Computed values

| compound | symmetry | theory | result |
|---|---|---|---|
| CuP₂TeO₈ | P2₁/m | r2SCAN meta-GGA | calculated density 4.17 g/cm^3 |
| Ca₂Au₅Ga₃ | P4̄m2 | r2SCAN meta-GGA | Au 5d orbital occupancy per atom 9.7; centre of gravity of the occupied Au 5d states with respect to the Fermi energy -4.80 eV; Ga 4s orbital occupancy per atom 1.2; centre of gravity of the occupied Ga 4s states with respect to the Fermi energy -6.86 eV; Ga 4p orbital occupancy per atom 2.5; centre of gravity of the occupied Ga 4p states with respect to the Fermi energy -3.44 eV |
| AgGaSn | Imm2 | r2SCAN meta-GGA | electric field gradient V_zz at Ga 1.76 ×10²¹ V/m²; asymmetry parameter of the electric field gradient at Ga 0.11; magnitude of the Ga quadrupole coupling constant 7.30 MHz; highest zero-field quadrupole resonance frequency of the Ga nuclei 3.66 MHz; electric field gradient V_zz at Sn 4.95 ×10²¹ V/m²; asymmetry parameter of the electric field gradient at Sn 0.67 |
| Ba4MgTa10O30 | Imm2 | r2SCAN meta-GGA | m_h* (∥ a) 1.8 mₑ; hole effective mass along the c axis 1.9 mₑ; m_h* along b 20 mₑ |